First-principles data

Sc3Pt2Au in P4/mmm, no. 123, Pd_Pt center, 1-in-8 replacement by r2SCAN+SOC (remark: doubtful: it includes the strain energy of another functional's geometry) → substitution energy E_sub 0.63 eV
Ti3NbFe2 in P4/mmm by MACE-MPA-0 (machine-learned potential) → softest optical mode frequency at q = 0 (negative if unstable) 100.4 cm^-1
Zr2SbP in P6_3/mmc, no. 194, Hf_Zr center, 1-in-16 replacement by r2SCAN meta-GGA → substitution energy E_sub 0.38 eV
hexagonal BaFeO3, neutral V_Ba center (site 1 of 2), 30 atoms per supercell by DFT-LDA → mean density of states in a window of roughly ±0.4 eV centred on EF 0.406 states/eV per atom, degree of spin polarisation around EF -0.93 %, net magnetic moment of the simulation cell (spin only) 21.12 Bohr magnetons, maximum local spin moment 3.481 Bohr magnetons
La4YSn3 (101) surface in I4/mcm, no. 140, thickness t = 11.1 Å by WC → mean density of states in a window of roughly ±0.2 eV centred on EF 1.174 states/eV per atom
Co2Pt2NiAl, (010) film, about 7 Å thick (on the ordered crystal's own axes), with Ru for the outermost Al by DFT (PBEsol) → work function φ 5.12 eV
Co4NiIn5 in P4/mmm, (110) surface, 6.5 Å film by r2SCAN meta-GGA → magnetic moment 0.69 Bohr magnetons per atom
CaMgSb (100) surface in I4/mmm, no. 139, thickness t = 6.6 Å by HISS → mean density of states in a window of roughly ±0.2 eV centred on EF 0.320 states/eV per atom
CdIn2O4 in I4_1/amd, no. 141, Ti_Cd center, 1-in-4 replacement by HSE06 hybrid DFT (remark: doubtful: it includes the strain energy of another functional's geometry) → substitution energy E_sub -2.29 eV
Zr2FePtSb2 in I-42d, no. 122 by r2SCAN meta-GGA → hole effective mass (harmonic mean over directions) 1.156 m_e
Cd3Zn4S3Te4 in R3m, no. 160, Bi_S center (site 2 of 3), 1-in-9 replacement by DFT (PBEsol) (remark: doubtful: it relaxed to a cell whose proportions differ from the given one's by over 8%) → net magnetic moment of the simulation cell (spin only) 0.171 Bohr magnetons, maximum local spin moment 0.025 Bohr magnetons
U2Co3Si in P63/mmc, (10-10) surface, 13.1 Å film by DFT-LDA (remark: doubtful: it includes the strain energy of another functional's geometry) → surface energy γ 2.70 J/m2
Sn4S6SeTe in Cm, Ga substituting for Sn (next to 5 S and 1 Te), 1 in 8 by DFT (PBEsol) → computed HOMO-LUMO energy gap ΔEHL 0.000 eV
Ir3Rh5 (110) surface in P4/mmm, no. 123, thickness t = 3.8 Å by r2SCAN meta-GGA → mean nearest-neighbour (NN) spacing 2.531 Å, vertical distance between the film's topmost and bottommost nuclei 1.863 Å, minimum distance between any two atoms 2.477 Å
LaFeIn5 in P4/mmm, no. 123 by DFT (PBEsol) (remark: not the ground state) → mean density of states in a window of roughly ±0.4 eV centred on EF 0.702 states/eV per atom, degree of spin polarisation around EF -39.75 %, maximum local spin moment 1.454 Bohr magnetons
In2GaAl3P6 in P3m1, no. 156, Pb_In center (site 1 of 2), 1-in-6 replacement by LAK → maximum local spin moment 0.139 Bohr magnetons